First-principles data

tetragonal ZrPt$_5$GaAl in No. 107, compare: mixture
functional: LDA against the same mixture
energy in LDA above the mixture of its competing phases: 25 meV per atom